{"formula": "Ca2Sn", "sg": "Pnma", "xc": "r²SCANh", "formation enthalpy [eV per atom]": -0.8}